First-principles data

- geikielite (magnesium metatitanate): PBEsol frequency of the lowest Γ-point optical mode (negative values denote imaginary frequencies) 223.8 1/cm, lattice thermal conductivity at 300 K, averaged over x, y and z 11.15 W m⁻¹ K⁻¹, phonon thermal conductivity perpendicular to the c-axis at 300 K 11.47 W m⁻¹ K⁻¹, κph ∥ c at 300 K 10.49 W m⁻¹ K⁻¹, isotopically pure lattice thermal conductivity κ_pure at 300 K, averaged over x, y and z 11.25 W m⁻¹ K⁻¹; vs expt.: thermal conductivity = 6.7 W/(m K) (ceramic, 298 K, 1.7% porosity)
- elpasolite K₂NaInF₆: PBEsol calculated direct band gap 5.382 eV